Simulation summary

Formula  Space group  Theory  Result
Zn2AuNiSr  Cmcm, No. 63  HSEsol  B0 77 GPa
In4CuSb4S  R3m, No. 160  AM05  ΔHf 0.00 eV/atom
CrMo4  R-3m  r²SCAN  min. optical phonon freq. at Γ (imag. as negative) 208.1 cm⁻¹
Hg4SSe2Te  P4/mmm, No. 123  revTPSS  ΔHf -0.03 eV/atom